Computed values

Al2In3NP4 (space group R3m, #160) was studied in PET-OMAD-S (machine-learned potential), where its bulk modulus B0 equals 79 GPa.